Simulation summary

At the PBEsol level, the NiMoTiHf(110) surface [P4mm] (9.0 Å thick film) shows a density of electronic states g(E) within roughly 0.2 eV on either side of the Fermi level of 1.169 states/eV per atom.
According to r²SCAN+rVV10, the Cu$_{2}$Ru$_{3}$TaTi$_{4}$(11-20) surface [R3m] (8.7 Å thick film) has a density of electronic states g(E) within roughly 0.2 eV on either side of the Fermi level of 0.823 states/eV per atom.
At the HISS level, Al$_{4}$CuAg [P3m1] (remark: doubtful) shows a density of electronic states g(E) within roughly 0.2 eV on either side of the Fermi level of 0.263 states/eV per atom.
At the r2SCAN level, the Pd$_{3}$AsSe(001) surface [C2/m] (6.4 Å thick film) shows a density of electronic states g(E) within roughly 0.2 eV on either side of the Fermi level of 0.642 states/eV per atom.